First-principles data

- rhombohedral gadolinium oxyfluoride(10-11) slab, top layer F, then Gd: r2SCAN outward relaxation of surface F atoms relative to the slab center 0.02 Å
- hexagonal LaPt2Zn3(10-11) slab in P6/mmm, No. 191, top layer a half-occupied layer of Zn, then Pt: r2SCAN outward relaxation of surface Zn atoms relative to the slab center -0.13 Å
- gunningite (ZnSO4·H2O), (011) facet, top layer O, then 2 O: r2SCAN outward relaxation of surface O atoms relative to the slab center -0.10 Å
- antiferroelectric NaCN in Pmmn, (111) surface, ending in C over Na: r2SCAN outward relaxation of surface C atoms relative to the slab center -0.13 Å
- orthorhombic CsDyZnSe3(010) slab in Cmcm, No. 63, top layer Cs, then 2 Se: r2SCAN+rVV10 outward relaxation of surface Cs atoms relative to the slab center -0.34 Å
- orthorhombic Ba3AlAs3(201) slab in Cmce, No. 64, top layer Ba, then As, Ba, As, Al, Ba, As and Ba: r2SCAN+rVV10 outward relaxation of surface Ba atoms relative to the slab center -0.24 Å
- LaPd2Ga2 in P4/nmm, (112) surface, ending in PdGa over La2Pd2Ga2: r2SCAN outward relaxation of surface Pd atoms relative to the slab center -0.46 Å, outward relaxation of surface Ga atoms relative to the slab center -0.14 Å
- monoclinic Bi2Si2O7(110) slab in C2/m, No. 12, top layer O, then O and Bi: r2SCAN outward relaxation of surface O atoms relative to the slab center -0.56 Å
- rhombohedral TlLuSe2(0001) slab in R-3m, No. 166, top layer a half-occupied layer of Tl, then Se: r2SCAN+rVV10 outward relaxation of surface Tl atoms relative to the slab center -0.39 Å
- Sc3GaO6 in R-3, (14-50) surface, ending in O over Sc3O5: r2SCAN outward relaxation of surface O atoms relative to the slab center -0.06 Å
- L12 Zr3In(111) slab, top layer Zr3In, then Zr3In: r2SCAN outward relaxation of surface Zr atoms relative to the slab center -0.08 Å, outward relaxation of surface In atoms relative to the slab center 0.10 Å
- cubic Sr8N4S(100) slab in F-43m, No. 216, top layer 2 Sr, then 2 N: r2SCAN+rVV10 outward relaxation of surface Sr atoms relative to the slab center 0.01 Å